We ran r2SCAN+U on Ca₃HMn₄NaO₂₃Si₈ (space group P1, #1) and found that its maximum on-site magnetic moment is 4.25 μ_B, its magnetization is 0.00 T and its E(lowest non-FM order) − E(FM) is -11.3 meV per magnetic atom. When GdGe39SbTe8Se31 (space group P1) is calculated with DFT-r2SCAN (remark: the magnetic order is undecided), the maximum on-site magnetic moment is 7.01 μ_B, the magnetization is 0.04 T and the E(lowest non-FM order) − E(FM) is 0.0 meV per magnetic atom. When S₂TaTe₄ (space group P1, #1) is calculated with r2SCAN+rVV10, the maximum on-site magnetic moment is 0.24 μ_B, the magnetization is 0.00 T, the unsigned degree of spin polarisation at EF is 0.00 % and the E(lowest non-FM order) − E(FM) is -6 meV per magnetic atom. When CsFeOsSc₄Te₂ (space group P4/mmm, #123) is calculated with DFT-r2SCAN, the maximum on-site magnetic moment is 1.01 μ_B, the magnetization is 0.00 T and the E(lowest non-FM order) − E(FM) is -80 meV per magnetic atom.